Simulation summary

When SnSi (P63/mmc, no. 194) is calculated with OFR2 (remark: doubtful: it includes the strain energy of another functional's geometry), the formation energy per atom is 0.1 eV/atom.

When AuCu2Sn4 (R-3m) is calculated with optB88-vdW (remark: doubtful: it includes the strain energy of another functional's geometry), the formation energy per atom is 0.0 eV/atom.

We ran rVV10 on Ga2AlAsSb2 (C222, no. 21) (remark: doubtful: it includes the strain energy of another functional's geometry) and found that its formation energy per atom is -0.2 eV/atom.

We ran PBEsol on Zr2Ni4InGa (P-3m1, no. 164) and found that its formation energy per atom is -0.5 eV/atom.